Q: What does PBEsol give for polar orthorhombic (Pca21) ZrO2 with Gd on 6.25% of the cation sites and compensating vacancies on 1.56% of the O sites (εxx = εyy = -1% referred to the polar phase's (001) plane, this phase's own lowest-energy orientation, one SQS realization, Zr30Gd2O63) (remark: not checked against measurements)?
A: The shortest edge of the pseudocubic cell is 5.026 Å, the middle edge of the pseudocubic cell is 5.147 Å and the longest edge of the pseudocubic cell is 5.210 Å.

Task: estimate the r²SCAN result for HfO2 (T phase, P42/nmc symmetry) (epitaxially strained to the (101) plane of the polar phase at -2% biaxial strain, in its own lowest-energy orientation) (remark: not checked against measurements).
Answer: shortest edge of the pseudocubic cell 4.929 Å, middle edge of the pseudocubic cell 5.089 Å and longest edge of the pseudocubic cell 5.227 Å

Q: What does LDA give for tetragonal (P42/nmc) HfO2 with Gd on 3.12% of the cation sites and Ta on 3.12% of the cation sites (stress-free, one quasi-random Hf30GdTaO64 cell) (remark: not checked against measurements)?
A: The shortest edge of the pseudocubic cell is 5.010 Å, the middle edge of the pseudocubic cell is 5.016 Å and the longest edge of the pseudocubic cell is 5.110 Å.

Q: What does r2SCAN+rVV10 give for m-Hf0.5Zr0.5O2 (space group P21/c) with substitutional Y at 6.25% and Ga at 6.25% of cation sites plus charge-compensating vacancies at 3.12% of O sites (fully relaxed, single Hf14Zr14Y2Ga2O62 SQS) (remark: not checked against measurements)?
A: The shortest edge of the pseudocubic cell is 5.134 Å, the middle edge of the pseudocubic cell is 5.174 Å and the longest edge of the pseudocubic cell is 5.298 Å.

Task: estimate the PBEsol result for Ni-doped, O-deficient tetragonal HfO2 (P42/nmc) with Ni on 3.12% of cation sites and compensating vacancies on 1.56% of O sites (fully relaxed, single Hf31NiO63 SQS) (remark: not checked against measurements; the tetragonal cell is distorted, and is tetragonal only on average).
Answer: shortest edge of the pseudocubic cell 5.056 Å, middle edge of the pseudocubic cell 5.057 Å and longest edge of the pseudocubic cell 5.153 Å

Q: What does r²SCAN give for Mg-substituted m-phase HfO2 (P21/c) with a Mg cation fraction of 3.12% and a compensating O-vacancy fraction of 1.56% (εxx = εyy = -2% referred to the polar phase's (111) plane, this phase's own lowest-energy orientation, one SQS realization, Hf31MgO63) (remark: not checked against measurements; the monoclinic phase is strongly distorted)?
A: The shortest edge of the pseudocubic cell is 5.031 Å, the middle edge of the pseudocubic cell is 5.151 Å and the longest edge of the pseudocubic cell is 5.351 Å.

Q: What does r²SCAN give for tetragonal (P42/nmc) ZrO2 with Ce on 3.12% of the cation sites (stress-free, one quasi-random Zr31CeO64 cell)?
A: The shortest edge of the pseudocubic cell is 5.104 Å, the middle edge of the pseudocubic cell is 5.104 Å and the longest edge of the pseudocubic cell is 5.236 Å.

Q: What does PBEsol give for tetragonal Hf0.5Zr0.5O2:Sn (P42/nmc, Sn at 18.8% of cations) (fully relaxed, single Hf13Zr13Sn6O64 SQS) (remark: not checked against measurements; the atoms moved further after the cell was relaxed, which leaves some stress)?
A: The shortest edge of the pseudocubic cell is 5.062 Å, the middle edge of the pseudocubic cell is 5.075 Å and the longest edge of the pseudocubic cell is 5.248 Å.

Task: estimate the HSE06 result for Dy-substituted m-phase ZrO2 (P21/c) with a Dy cation fraction of 18.8% and a compensating O-vacancy fraction of 4.69% (fully relaxed, single Zr26Dy6O61 SQS) (remark: not checked against measurements).
Answer: shortest edge of the pseudocubic cell 5.220 Å, middle edge of the pseudocubic cell 5.233 Å and longest edge of the pseudocubic cell 5.359 Å

Q: What does r²SCAN give for Pr-doped, O-deficient tetragonal HfO2 (P42/nmc) with Pr on 6.25% of cation sites and compensating vacancies on 1.56% of O sites (fully relaxed, single Hf30Pr2O63 SQS) (remark: not checked against measurements; the tetragonal cell is distorted, and is tetragonal only on average)?
A: The shortest edge of the pseudocubic cell is 5.102 Å, the middle edge of the pseudocubic cell is 5.117 Å and the longest edge of the pseudocubic cell is 5.225 Å.

Q: What does LDA give for tetragonal (P42/nmc) HfO2 with In on 6.25% of the cation sites and compensating vacancies on 1.56% of the O sites (clamped to the polar phase's (001) plane at 0% biaxial strain, in its own lowest orientation, one quasi-random Hf30In2O63 cell) (remark: not checked against measurements; the tetragonal cell is distorted, and is tetragonal only on average)?
A: The shortest edge of the pseudocubic cell is 4.987 Å, the middle edge of the pseudocubic cell is 5.031 Å and the longest edge of the pseudocubic cell is 5.184 Å.

Task: estimate the PBEsol result for tetragonal (P42/nmc) ZrO2 with Sc on 6.25% of the cation sites and compensating vacancies on 1.56% of the O sites (clamped to the polar phase's (001) plane at +1% biaxial strain, in its own lowest orientation, one quasi-random Zr30Sc2O63 cell) (remark: not checked against measurements).
Answer: shortest edge of the pseudocubic cell 5.038 Å, middle edge of the pseudocubic cell 5.100 Å and longest edge of the pseudocubic cell 5.299 Å

Q: What does r2SCAN+rVV10 give for Al-doped, O-deficient tetragonal Hf0.5Zr0.5O2 (P42/nmc) with Al on 6.25% of cation sites and compensating vacancies on 1.56% of O sites (εxx = εyy = -3% referred to the polar phase's (001) plane, this phase's own lowest-energy orientation, one SQS realization, Hf15Zr15Al2O63) (remark: not checked against measurements; the tetragonal cell is distorted, and is tetragonal only on average)?
A: The shortest edge of the pseudocubic cell is 4.868 Å, the middle edge of the pseudocubic cell is 5.083 Å and the longest edge of the pseudocubic cell is 5.256 Å.

Q: What does r2SCAN+rVV10 give for Pca2₁ HfO2 with 6.25% Si on the cation sites (εxx = εyy = -2% referred to the polar phase's (001) plane, this phase's own lowest-energy orientation, one SQS realization, Hf30Si2O64) (remark: not checked against measurements)?
A: The shortest edge of the pseudocubic cell is 4.888 Å, the middle edge of the pseudocubic cell is 5.084 Å and the longest edge of the pseudocubic cell is 5.165 Å.

Task: estimate the r2SCAN+rVV10 result for polar orthorhombic (Pca21) Hf0.5Zr0.5O2 with Ca on 3.12% of the cation sites and compensating vacancies on 1.56% of the O sites (εxx = εyy = 0% referred to the polar phase's (111) plane, this phase's own lowest-energy orientation, one SQS realization, Zr16Hf15CaO63) (remark: not checked against measurements).
Answer: shortest edge of the pseudocubic cell 5.049 Å, middle edge of the pseudocubic cell 5.083 Å and longest edge of the pseudocubic cell 5.251 Å

Task: estimate the r²SCAN result for gadolinium–germanium co-doped tetragonal HfO2 (P42/nmc), on 12.5% and 6.25% of cation sites respectively, with 3.12% of O sites vacant as compensation (fully relaxed, single Hf26Gd4Ge2O62 SQS) (remark: not checked against measurements; the tetragonal cell is distorted, and is tetragonal only on average).
Answer: shortest edge of the pseudocubic cell 5.099 Å, middle edge of the pseudocubic cell 5.139 Å and longest edge of the pseudocubic cell 5.147 Å

Q: What does HSE06 give for La-doped, O-deficient tetragonal ZrO2 (P42/nmc) with La on 12.5% of cation sites and compensating vacancies on 3.12% of O sites (fully relaxed, single Zr28La4O62 SQS) (remark: not checked against measurements; the tetragonal cell is distorted, and is tetragonal only on average)?
A: The shortest edge of the pseudocubic cell is 5.154 Å, the middle edge of the pseudocubic cell is 5.158 Å and the longest edge of the pseudocubic cell is 5.221 Å.

Q: What does r²SCAN give for tetragonal (P42/nmc) HfO2 with Ti on 6.25% of the cation sites (clamped to the polar phase's (111) plane at +1% biaxial strain, in its own lowest orientation, one quasi-random Hf30Ti2O64 cell) (remark: not checked against measurements; the tetragonal cell is distorted, and is tetragonal only on average)?
A: The shortest edge of the pseudocubic cell is 5.025 Å, the middle edge of the pseudocubic cell is 5.083 Å and the longest edge of the pseudocubic cell is 5.218 Å.

Q: What does r²SCAN give for antipolar orthorhombic (Pbca) ZrO2 with Ce on 9.38% of the cation sites (stress-free, one quasi-random Zr29Ce3O64 cell)?
A: The shortest edge of the pseudocubic cell is 5.089 Å, the middle edge of the pseudocubic cell is 5.140 Å and the longest edge of the pseudocubic cell is 5.294 Å.

Task: estimate the PBEsol result for Mg-substituted m-phase Hf0.5Zr0.5O2 (P21/c) with a Mg cation fraction of 3.12% and a compensating O-vacancy fraction of 1.56% (εxx = εyy = -2% referred to the polar phase's (111) plane, this phase's own lowest-energy orientation, one SQS realization, Zr16Hf15MgO63) (remark: not checked against measurements; the monoclinic phase is strongly distorted).
Answer: shortest edge of the pseudocubic cell 5.038 Å, middle edge of the pseudocubic cell 5.148 Å and longest edge of the pseudocubic cell 5.336 Å

Task: estimate the LDA result for Mn-substituted m-phase ZrO2 (P21/c) with a Mn cation fraction of 3.12% and a compensating O-vacancy fraction of 1.56% (fully relaxed, single Zr31MnO63 SQS) (remark: not checked against measurements).
Answer: shortest edge of the pseudocubic cell 5.093 Å, middle edge of the pseudocubic cell 5.165 Å and longest edge of the pseudocubic cell 5.251 Å

Task: estimate the r²SCAN result for polar orthorhombic (Pca21) ZrO2 with Sr on 3.12% of the cation sites and compensating vacancies on 1.56% of the O sites (εxx = εyy = -2% referred to the polar phase's (111) plane, this phase's own lowest-energy orientation, one SQS realization, Zr31SrO63) (remark: not checked against measurements).
Answer: shortest edge of the pseudocubic cell 5.042 Å, middle edge of the pseudocubic cell 5.089 Å and longest edge of the pseudocubic cell 5.251 Å

Q: What does r2SCAN+rVV10 give for (Al, Ga)-codoped ZrO2 in the antipolar Pbca structure (3.12% and 3.12% cation substitution, respectively, with compensating vacancies at 1.56% of O sites) (fully relaxed, single Zr30AlGaO63 SQS) (remark: not checked against measurements)?
A: The shortest edge of the pseudocubic cell is 5.021 Å, the middle edge of the pseudocubic cell is 5.079 Å and the longest edge of the pseudocubic cell is 5.234 Å.

Q: What does LDA give for Ga-doped, O-deficient tetragonal ZrO2 (P42/nmc) with Ga on 12.5% of cation sites and compensating vacancies on 3.12% of O sites (εxx = εyy = 0% referred to the polar phase's (001) plane, this phase's own lowest-energy orientation, one SQS realization, Zr28Ga4O62) (remark: not checked against measurements; the tetragonal cell is distorted, and is tetragonal only on average)?
A: The shortest edge of the pseudocubic cell is 5.002 Å, the middle edge of the pseudocubic cell is 5.026 Å and the longest edge of the pseudocubic cell is 5.191 Å.

Q: What does PBEsol give for monoclinic ZrO2 (P21/c) alloyed with Ge at 6.25% of the metal sites (εxx = εyy = +2% referred to the polar phase's (001) plane, this phase's own lowest-energy orientation, one SQS realization, Zr30Ge2O64) (remark: not checked against measurements)?
A: The shortest edge of the pseudocubic cell is 5.111 Å, the middle edge of the pseudocubic cell is 5.133 Å and the longest edge of the pseudocubic cell is 5.385 Å.

Q: What does r2SCAN+rVV10 give for lanthanum–scandium co-doped tetragonal HfO2 (P42/nmc), on 6.25% and 6.25% of cation sites respectively, with 3.12% of O sites vacant as compensation (fully relaxed, single Hf28La2Sc2O62 SQS) (remark: not checked against measurements; the tetragonal cell is distorted, and is tetragonal only on average)?
A: The shortest edge of the pseudocubic cell is 5.084 Å, the middle edge of the pseudocubic cell is 5.090 Å and the longest edge of the pseudocubic cell is 5.162 Å.

Task: estimate the LDA result for monoclinic (P21/c) HfO2 with Yb on 12.5% of the cation sites and compensating vacancies on 3.12% of the O sites (stress-free, one quasi-random Hf28Yb4O62 cell) (remark: not checked against measurements).
Answer: shortest edge of the pseudocubic cell 5.103 Å, middle edge of the pseudocubic cell 5.144 Å and longest edge of the pseudocubic cell 5.253 Å

Q: What does PBEsol give for antipolar Pbca Hf0.5Zr0.5O2 co-doped with 12.5% V on the cation sublattice and 6.25% N on the anion sublattice (fully relaxed, single Hf14Zr14V4O60N4 SQS) (remark: not checked against measurements)?
A: The shortest edge of the pseudocubic cell is 4.965 Å, the middle edge of the pseudocubic cell is 5.035 Å and the longest edge of the pseudocubic cell is 5.193 Å.

Task: estimate the LDA result for antipolar orthorhombic (Pbca) ZrO2 with Y on 12.5% of the cation sites and compensating vacancies on 3.12% of the O sites, with the dopants clustered on neighbouring sites (relaxed lattice, Zr28Y4O62 simulation cell).
Answer: shortest edge of the pseudocubic cell 5.042 Å, middle edge of the pseudocubic cell 5.096 Å and longest edge of the pseudocubic cell 5.194 Å

Task: estimate the r2SCAN+rVV10 result for Ca-substituted m-phase HfO2 (P21/c) with a Ca cation fraction of 3.12% and a compensating O-vacancy fraction of 1.56% (εxx = εyy = -1% referred to the polar phase's (001) plane, this phase's own lowest-energy orientation, one SQS realization, Hf31CaO63) (remark: not checked against measurements).
Answer: shortest edge of the pseudocubic cell 4.971 Å, middle edge of the pseudocubic cell 5.183 Å and longest edge of the pseudocubic cell 5.301 Å

Task: estimate the LDA result for (Sc,Ta)-codoped HfO2 in the non-polar Pbcn phase, with Sc on 12.5% and Ta on 12.5% of cation sites (fully relaxed, single Hf24Sc4Ta4O64 SQS) (remark: not checked against measurements).
Answer: shortest edge of the pseudocubic cell 4.844 Å, middle edge of the pseudocubic cell 5.135 Å and longest edge of the pseudocubic cell 5.645 Å

Task: estimate the PBEsol result for tetragonal (P42/nmc) Hf0.5Zr0.5O2 with Gd on 6.25% of the cation sites and compensating vacancies on 1.56% of the O sites (clamped to the polar phase's (001) plane at -3% biaxial strain, in its own lowest orientation, one quasi-random Hf15Zr15Gd2O63 cell) (remark: not checked against measurements).
Answer: shortest edge of the pseudocubic cell 4.901 Å, middle edge of the pseudocubic cell 5.101 Å and longest edge of the pseudocubic cell 5.211 Å